Simulation summary

transition-state theory on optB88-vdW//r2SCAN+rVV10 run on amorphous Al2O3 with 7.2 OH per nm², reaction O-H* + MoF6 → O-MoF5* + HF at a full inhibitor layer of butylphosphonic acid (bound by BuPO3H2 + OH* → PC4H10O3* + H2O; 5.4 per nm²), 1.11 nm² cell, gas at 10 Pa (remark: not checked against measurements; from a constrained structure, not a true saddle; one patch of a glass that a learned potential made; the reference layer relaxed to a lower form; the slab has a lower form; with estimated vibrations) finished: log10 of the rate constant of the reaction from the adsorbed state in s⁻¹ (400 °C) = -29.6
transition-state theory on rev-vdW-DF2//r2SCAN+rVV10 run on bare Ru(0001), reaction CoCp(CO)2 → C7H4CoO2* + H* (by C-H scission; CoCp(CO)2 = dicarbonyl(cyclopentadienyl)cobalt) at a full inhibitor layer of butanethiol (bound by BuSH → C4H9S* + ½ H2; 5.7 per nm²), 1.57 nm² cell, gas at 10 Pa (remark: not checked against measurements; a higher saddle may lie on the way; an unconfirmed saddle; the inhibitors move aside, over an unknown barrier; with estimated vibrations) finished: log10 of the rate constant of the reaction from the adsorbed state in s⁻¹ (250 °C) = -18.2
transition-state theory on ωB97M-V//r2SCAN+rVV10 run on a-SiO2 with a surface OH coverage of 4.1 per nm², reaction O-H* + Ru(chd)(CO)3 → O-Ru(CO)3(chd·H)* (Ru(chd)(CO)3 = tricarbonyl(1,3-cyclohexadiene)ruthenium) at a full inhibitor layer of bis(dimethylamino)dimethylsilane (bound by SiMe2(NMe2)2 + H* → SiC4H12N* + C2H7N; 2.1 per nm²), less one molecule per cell,, 1.45 nm² periodic slab, gas held at 10 Pa (remark: not checked against measurements; an unconfirmed saddle; one patch of a glass that a learned potential made; the reference layer relaxed to a lower form; the slab has a lower form; with estimated vibrations) finished: log10 of the rate constant of the reaction from the adsorbed state in s⁻¹ (250 °C) = -2.0
transition-state theory on optB88-vdW//r2SCAN+rVV10 run on bare TiN(100), reaction [C6H6N]* + MoCl5 → Cl* + [C6H6N]MoCl4 at a full inhibitor layer of aniline (bound by aniline → C6H6N* + ½ H2; 4.5 per nm²), 1.78 nm² cell, gas at 10 Pa (remark: not checked against measurements; from a constrained structure, not a true saddle; its electronic state is in doubt; other bonds change too; the adsorbed precursor is ionized, so this holds only at about one per cell; the top may be a constrained point on the way into the layer; with estimated vibrations) finished: log10 of the rate constant of the reaction from the adsorbed state in s⁻¹ (400 °C) = -3.0
transition-state theory on optB88-vdW//r2SCAN+rVV10 run on amorphous Si3N4 with 4.3 F and 4.3 NH per nm², reaction F* + MoCl5 → Cl* + MoFCl4, 1.16 nm² cell, gas at 10 Pa (remark: r2SCAN+rVV10 missed its lab check on sticking probabilities; a lower path may exist; its edge-sharing tetrahedra may be unusually reactive; one patch of a glass that a learned potential made; the slab has a lower form; with estimated vibrations) finished: log10 of the rate constant of the reaction from the adsorbed state in s⁻¹ (250 °C) = 0.7
transition-state theory on optB88-vdW//r2SCAN+rVV10 run on clean Cu(111) surface, reaction AlMe2(OiPr) → AlMe(OiPr)* + Me* (AlMe2(OiPr) = isopropoxodimethylaluminium) at a full inhibitor layer of acetic acid (bound by AcOH → C2H3O2* + ½ H2; 6.7 per nm²), 1.48 nm² periodic slab, gas held at 10 Pa (remark: not checked against measurements; a higher saddle may lie on the way; an unconfirmed saddle; the inhibitors move aside, over an unknown barrier; with estimated vibrations) finished: log10 of the rate constant of the reaction from the adsorbed state in s⁻¹ (250 °C) = 1.3
transition-state theory on ωB97M-V//r2SCAN+rVV10 run on a-HfO2 with a surface OH coverage of 6.7 per nm², reaction O-[C4H12NSi]* + Hf(NEtMe)4 → O-Hf(NEtMe)3* + [C4H12NSi]NEtMe (Hf(NEtMe)4 = tetrakis(ethylmethylamido)hafnium) at a full inhibitor layer of bis(dimethylamino)dimethylsilane (bound by SiMe2(NMe2)2 + H* → SiC4H12N* + C2H7N; 1.7 per nm²), less one molecule per cell,, 1.19 nm² periodic slab, gas held at 10 Pa (remark: not checked against measurements; crowded by its periodic images; from a constrained structure, not a true saddle; one patch of a glass that a learned potential made; with estimated vibrations) finished: log10 of the rate constant of the reaction from the adsorbed state in s⁻¹ (250 °C) = -2.7
transition-state theory on HSE06-D3(BJ)//r2SCAN+rVV10 run on a-TiO2 with a surface OH coverage of 4.1 per nm², reaction [C5H5N]H* + HfCl4 → [C5H5N]HfCl3* + HCl at a full inhibitor layer of pyridine (bound by pyridine + H* → C5H6N*; 1.4 per nm²), less one molecule per cell,, 1.46 nm² periodic slab, gas held at 10 Pa (remark: not checked against measurements; one patch of a glass that a learned potential made; with estimated vibrations) finished: log10 of the rate constant of the reaction from the adsorbed state in s⁻¹ (250 °C) = -16.1
transition-state theory on ωB97M-V//r2SCAN+rVV10 run on hydroxylated monoclinic ZrO2 (-111) surface with a bridging OH density of 4.5 nm⁻², reaction C3H9Si* + H2O → C3H10OSi + H* at a full inhibitor layer of (dimethylamino)trimethylsilane (bound by SiMe3(NMe2) + H* → SiC3H9* + C2H7N; 3.0 per nm²), 1.33 nm² periodic slab, gas held at 10 Pa (remark: r2SCAN+rVV10 missed its lab check on layers' densities and losses; a lower path may exist; with estimated vibrations) finished: log10 of the rate constant of the reaction from the adsorbed state in s⁻¹ (250 °C) = -0.7
transition-state theory on optB88-vdW//r2SCAN+rVV10 run on H-covered Si0.5Ge0.5(100)-(2×1) in which both atoms of every dimer carry one H each, reaction Ge-H* + SiH3Me → Ge-SiH2Me* + H2 (SiH3Me = methylsilane), 1.22 nm² periodic slab, gas held at 10 Pa (remark: r2SCAN+rVV10 missed its lab check on sticking probabilities; one random arrangement of the alloy) finished: log10 of the rate constant of the reaction from the adsorbed state in s⁻¹ (250 °C) = -4.7
transition-state theory on rev-vdW-DF2//r2SCAN+rVV10 run on clean W(110) surface, reaction Hf(OiPr)4 → Hf(OiPr)3* + OiPr* (Hf(OiPr)4 = tetraisopropoxohafnium) at a full inhibitor layer of bis(dimethylamino)dimethylsilane (bound by SiMe2(NMe2)2 → SiC4H12N* + C2H6N*; 1.3 per nm²), 1.48 nm² periodic slab, gas held at 10 Pa (remark: not checked against measurements; from a constrained structure, not a true saddle; the inhibitors move aside, over an unknown barrier; with estimated vibrations) finished: log10 of the rate constant of the reaction from the adsorbed state in s⁻¹ (250 °C) = -13.3
transition-state theory on rev-vdW-DF2//r2SCAN+rVV10 run on clean Mo(110) surface, reaction [C4H9S]* + MoO2(acac)2 → acac* + [C4H9S]MoO2(acac) (MoO2(acac)2 = bis(acetylacetonato)dioxomolybdenum) at a full inhibitor layer of butanethiol (bound by BuSH → C4H9S* + ½ H2; 5.9 per nm²), 1.54 nm² periodic slab, gas held at 10 Pa (remark: not checked against measurements; a structure isn't fully relaxed; from a constrained structure, not a true saddle; its electronic state is in doubt; with estimated vibrations) finished: log10 of the rate constant of the reaction from the adsorbed state in s⁻¹ (250 °C) = -58.2
transition-state theory on optB88-vdW//r2SCAN+rVV10 run on clean NiAl(110), reaction MoO2Cl2 → MoOCl2* + O*, 0.92 nm² periodic slab, gas held at 10 Pa (remark: r2SCAN+rVV10 missed its lab check on sticking probabilities; a structure isn't fully relaxed; other bonds change too; with estimated vibrations) finished: log10 of the rate constant of the reaction from the adsorbed state in s⁻¹ (250 °C) = 6.1